First-principles data

Ag3HfF7 in Cm, electrons by r2SCAN+SOC => Seebeck coefficient at 300 K (doping 1e+18 per cm³) -441 μV/K, Seebeck coefficient at 300 K (doping 1e+19 per cm³) -247 μV/K, Seebeck coefficient at 300 K (doping 1e+20 per cm³) -88 μV/K, Seebeck coefficient at 300 K (doping 1e+21 per cm³) -21 μV/K
ordered In0.75Al0.25Sb in No. 215, for T = 600 K by r2SCAN+rVV10 => cubic forces at classical thermal displacements percent of harmonic 26, four phonon percent of heat carrying phonons scattering 31, tunnelling percent of conductivity 2
CuO in I4/m by r2SCAN meta-GGA => mean on site force constant (Cu) 213 N/m, mean on site force constant (O) 186 N/m
inverse spinel nickel manganite in No. 74 by r2SCAN+U => rms displacement along one axis at 0 K (Ni) 0.039 Å, rms displacement along one axis at 0 K (Mn) 0.038 Å, rms displacement along one axis at 0 K (O) 0.053 Å